We ran ωB97X-D3(BJ) on the gas-phase silylation TS for SiH3N(CH3)2 + Si2Cl6 → SiH3SiCl3 + SiCl3N(CH3)2 (singlet path) and found that its Si-N distance (breaking bond) is 1.93 Å, its MBO of the breaking Si–N bond is 0.66, its interatomic distance of the Si–Si bond undergoing cleavage is 3.18 Å, its Mayer bond order of the scissile Si–Si bond is 0.18, its forming Si–Si bond length is 2.61 Å and its forming Si···Si Mayer bond order is 0.60.

We ran B3LYP-D4/C-PCM on the fourth transition state in the aqueous cleavage of the Si-N bond of SiF2-NH in the ring SiF2NH(SiH2NH) (a cluster model of silicon nitride) by water (helped by H3PO4) (3 further explicit waters, etchant at 1 mol/L, associative path; at this point: H transfer) and found that its Si-N bond distance (bond to the leaving group) is 1.800 Å and its imaginary frequency magnitude is 561 cm-1.

When the third transition state in the aqueous cleavage of the Si-N bond of SiF3-NHSiH3 (a cluster model of silicon nitride) by water (2 further explicit waters, in pure water, associative path; at this point: Si-O breaks and H transfer) is calculated with B3LYP-D4/C-PCM, the Si-N bond distance (bond to the leaving group) is 1.731 Å and the imaginary frequency magnitude is 65 cm-1.

We ran B3LYP-D4/C-PCM on the fourth transition state in the aqueous cleavage of the Si-N bond of Si(OSiH3)(NH2)2-NHSiH3 (a cluster model of silicon oxynitride) by water (helped by NH3) (3 further explicit waters, etchant at 1 mol/L, associative path; at this point: H transfer) and found that its Si-N bond distance (bond to the leaving group) is 1.912 Å and its imaginary frequency magnitude is 781 cm-1.

When the first intermediate along the reaction coordinate for breaking the Si-N bond of SiF3-NHSiH3 (a cluster representing silicon nitride) with HF2⁻ in aqueous medium (1 further explicit water, etchant at 1 mol/L, associative path; at this point: adduct) is calculated with B3LYP-D4/C-PCM, the Si-N bond distance (bond to the leaving group) is 1.714 Å.

When the first intermediate in the aqueous cleavage of the Si-N bond of Si(OSiH3)(NH2)2-NHSiH3 (a cluster model of silicon oxynitride) by HF2⁻ with NH4⁺ (3 further explicit waters, etchant at 1 mol/L, its parts already together, associative path; at this point: adduct) is calculated with B3LYP-D4/C-PCM, the Si-N bond distance (bond to the leaving group) is 1.734 Å, the d(Si–F) of the new bond is 1.736 Å and the new bond–leaving group bond angle is 90 degrees.

We ran B3LYP-D4/C-PCM on TS3 (Si–N bond cleavage, Si nitride model cluster SiF3-N(SiH3)2, aqueous OH⁻ etchant) (4 further explicit waters, etchant at 1 mol/L, associative path; at this point: Si-N breaks and 2 H transfers) and found that its Si-N bond distance (bond to the leaving group) is 1.959 Å and its imaginary frequency magnitude is 776 cm-1.

When the first intermediate in the aqueous cleavage of the Si-N bond of Si(NH2)F2-NHSiH3 (a cluster model of silicon nitride) by OH⁻ with N(CH3)4⁺ (3 further explicit waters, etchant at 1 mol/L, its parts already together, associative path; at this point: adduct) is calculated with B3LYP-D4/C-PCM, the Si-N bond distance (bond to the leaving group) is 1.737 Å, the d(Si–O) of the new bond is 1.695 Å and the new bond–leaving group bond angle is 119 degrees.

When the fourth transition state in the aqueous cleavage of the Si-N bond of Si(NH2)2-NH in the ring Si(NH2)2NH(SiH2NH) (a cluster model of silicon nitride) by water (helped by H3PO4) (3 further explicit waters, etchant at 1 mol/L, associative path; at this point: H transfer) is calculated with B3LYP-D4/C-PCM, the Si-N bond distance (bond to the leaving group) is 1.730 Å and the imaginary frequency magnitude is 743 cm-1.

When TS1 of aqueous Si-N scission by H2PO4⁻ (silicon nitride modeled as the cluster Si(NH2)(OH)2-NH2) (3 further explicit waters, etchant at 1 mol/L, associative path; at this point: Si-O forms) is calculated with B3LYP-D4/C-PCM, the Si-N bond distance (bond to the leaving group) is 1.880 Å, the imaginary frequency magnitude is 47 cm-1, the silicon–oxygen separation along the forming bond is 2.427 Å and the angle between the forming bond and the leaving-group bond is 178 degrees.

We ran B3LYP-D4/C-PCM on the transition state of the first step of aqueous silicon–nitrogen bond cleavage by HF in the silicon nitride model compound Si(OH)3–NHSi(NH2)3 (3 further explicit waters, etchant at 1 mol/L, associative path; at this point: Si-F forms) and found that its Si-N bond distance (bond to the leaving group) is 1.870 Å, its imaginary frequency magnitude is 182 cm-1, its silicon–fluorine separation along the forming bond is 2.336 Å and its angle between the forming bond and the leaving-group bond is 180 degrees.

When the first intermediate in the aqueous cleavage of the Si-N bond of Si(NH2)2(OH)-NHSiH3 (a cluster model of silicon nitride) by HF (2 further explicit waters, etchant at 1 mol/L, associative path; at this point: adduct) is calculated with B3LYP-D4/C-PCM, the Si-N bond distance (bond to the leaving group) is 1.735 Å.